At the r2SCAN molecular dynamics level, one impact of a neutral 5 eV Cl atom on bare monoclinic HfO2(-111) (incident along the normal, aimed at a point 0.1 Å from the highest Hf atom, on a line that passes 1.69 Å from O at the top and 0.10 Å from Hf 0.9 Å below the top, slab at 0 K) (remark: not checked against measurements; one trajectory, not a mean) shows a number of target bonds broken and not re-formed of 0.00.

According to RPBE molecular dynamics, one impact of a neutral 14.3 eV Xe atom on Pt(111) without adsorbates (impact at 45° to the surface normal on a slab at 0 K, incoming line at perpendicular distances of 0.44 and 1.89 Å from two uppermost Pt atoms) (remark: not checked against measurements; one trajectory, not a mean) has a number of target bonds broken and not re-formed of 0.00.

According to r2SCAN molecular dynamics, one impact of a neutral 8 eV He atom on W(100) without adsorbates (incident along the normal, on a line that passes 0.90 Å from W at the top and 1.31 Å from W 1.5 Å below the top, slab at 0 K) (remark: not checked against measurements; one trajectory, not a mean) has a number of target bonds broken and not re-formed of 0.00.

At the r2SCAN molecular dynamics level, one impact of a neutral 12 eV He atom on clean Si(100)-p(2×2) with buckled dimers (incident along the normal, aimed at a point 0.1 Å from the middle of the widest gap between the top atoms, on a line that passes 2.00 Å from Si 1.4 Å below the top and 0.10 Å from Si 2.7 Å below the top, slab at 0 K) (remark: not checked against measurements; one trajectory, not a mean) shows a number of target bonds broken and not re-formed of 0.00.

According to r2SCAN molecular dynamics, one impact of a neutral 14 eV Ar atom on C(0001) (graphite) (impact at 45° to the surface normal on a slab at 0 K, incoming line at perpendicular distances of 2.00 and 1.01 Å from two uppermost C atoms) (remark: not checked against measurements; one trajectory, not a mean) has a number of target bonds broken and not re-formed of 0.00.